Computed values

A neutral O interstitial in MnCu3Te4 in P-43m (32-atom cell, from the pure elements) was studied in GGA-PBEsol, where its E_form equals 0.4 eV.
A neutral calcium vacancy (V_Ca) (site 1 of 2) in Ca₃Pt₄Ga₄ in I-42m (33-atom supercell, elemental reference states) was studied in PET-MAD-S 1.6 (machine-learned potential), where its E_form equals 2.5 eV.
Within MACE-MPA-0 (machine-learned potential), a neutral aluminum-on-gallium antisite defect (Al_Ga) in GaAl₅Sb₆ in Pmm2 (48-atom supercell, elemental reference states) is found to have an E_form of 0.0 eV.
A neutral fluorine interstitial (Fᵢ) in Cd₆Se₅Te in Pmm2 (24-atom supercell, elemental reference states) was studied in DFT-LDA (remark: doubtful: it includes the strain energy of another functional's geometry), where its E_form equals -2.2 eV.
Within HSE06 hybrid DFT, neutral interstitial vanadium in CsInVCl₆ in P312 (27-atom supercell, elemental reference states) (remark: not the ground state; doubtful: it includes the strain energy of another functional's geometry) is found to have an E_form of 1.5 eV.
A neutral selenium vacancy (V_Se) (site 7 of 8) in Sn₄PtS₂Se₈ in P3m1 (45-atom supercell, elemental reference states) was studied in MACE-MPA-0 (machine-learned potential) (remark: doubtful: it includes the strain energy of another functional's geometry), where its E_form equals 1.0 eV.
Within TM, a neutral fluorine interstitial (Fᵢ) in manganese dioxide in Pnnm (24-atom supercell, elemental reference states) (remark: doubtful: it includes the strain energy of another functional's geometry) is found to have an E_form of 2.9 eV.
A neutral hydrogen interstitial (Hᵢ) in CoPd₉Cu₂ in P4/mmm (48-atom supercell, elemental reference states) was studied in GGA-PBEsol (remark: not the ground state), where its E_form equals -0.2 eV.